First-principles data

* Ga₄TeSeS₂, freestanding sheet: WC mixing energy relative to isostructural Ga₂SeS and Ga₂TeS sheets 2.634 meV per atom
* tetragonal LaAlGe (space group I4₁md): DFT (PBE) E_form -0.7 eV/atom
* tetragonal Ta₂VC₃ (space group I4/mmm): PET-OMat-S (machine-learned potential) bulk modulus B0 304 GPa
* Sn3S2Se4, Bi substituting for Sn (next to 3 S and 3 Se) in a sheet, 1 in 9: DFT (PBE) (remark: doubtful) total magnetization of the cell 0.500 μB, largest on-site spin moment 0.044 μB
* Cu, (311) facet, 7.5 Å thick film: DFT-LDA (remark: doubtful: it includes the strain energy of another functional's geometry) surface energy γ 2.1 J/m^2 [lab value: Cu (Fm-3m): mean surface energy = 1.65 J/m² (solid-vapour)]
* beta-TaNO, (001) facet, 10.1 Å thick film: BLYP electron affinity (EA) 4.8 eV
* monoclinic Hf₂Zr₃MoN₆ (space group Pm), neutral Hf antisite on the Zr site (Hf_Zr) (site 3 of 3), 24-atom host supercell: DFT (PBE) near-Fermi-level density of states (DOS, window half-width ≈ 0.4 eV) 0.372 states/eV per atom
* tetragonal ordered Hf₀.₅Zr₀.₅O₂ (space group I4₁/a), (110) facet, 7.2 Å thick film: DFT (PBE) electron affinity (EA) 2.3 eV